Computed values

formula	case	theory	remark	result
gaseous Fe(CO)4(SMe2)	name: tetracarbonyl(dimethyl sulfide)iron	B2GP-PLYP-D3(BJ)//ωB97X-D3(BJ)	not checked against measurements; the double hybrid and the other functionals disagree; spin-contaminated	AEA (anion consists of loosely bound fragments) -0.53 eV
gaseous BMe(AsH3)	name: (arsine)(methyl)boron	PBE0-D3(BJ)//ωB97X-D3(BJ)	not checked against measurements; a ground state's spin is unsure; the ion is at best metastable	adiabatic electron affinity (AEA) 0.40 eV
gaseous CF3CFC(O)CF(CF3)2	-	ωB97M-V//ωB97X-D3(BJ)	not checked against measurements	adiabatic electron affinity (AEA) 3.37 eV
gaseous Cu(CO)	name: carbonylcopper	B2GP-PLYP-D3(BJ)//ωB97X-D3(BJ)	not checked against measurements; a ground state's spin is unsure	AEA (anion consists of loosely bound fragments) 0.67 eV; VDE of the anionic complex of weakly interacting fragments 1.10 eV
gaseous Si(CH2tBu)(OMe)2	name: dimethoxo(neopentyl)silicon	ωB97M-V//ωB97X-D3(BJ)	not checked against measurements	adiabatic electron affinity (AEA) 1.35 eV
gaseous GeH(OH)3	name: trihydroxygermane	B2GP-PLYP-D3(BJ)//ωB97X-D3(BJ)	not checked against measurements; the ion is at best metastable	adiabatic electron affinity (AEA) -0.36 eV; anion vertical electron detachment energy (VEDE) 1.53 eV
gaseous SeO2F2	name: difluorodioxoselenium	CCSD(T)//ωB97X-D3(BJ)	-	adiabatic electron affinity (AEA) 2.65 eV
gaseous SiHCl2I	name: dichloroiodosilane	r²SCAN-D4//ωB97X-D3(BJ)	not checked against measurements	adiabatic electron affinity (AEA) 1.13 eV; anion vertical electron detachment energy (VEDE) 2.67 eV